Computed values

Within RPBE on r2SCAN geometries, Cr impurity in ruthenium monosilicide (Pm-3m) (chemical potentials bounded by the elemental phases or spontaneous vacancy formation, competing compounds not considered) (remark: the same calculation in r2SCAN missed its lab check; may not be converged with the cell's size; this route is in doubt) is found to have a Ru-rich equilibrium activation enthalpy of diffusion via V_Ru, with its most stable site as the zero of energy of 4.53 eV and an activation energy for Ru-vacancy-mediated diffusion at equilibrium under Si-rich conditions, referenced to the most stable site of 4.06 eV.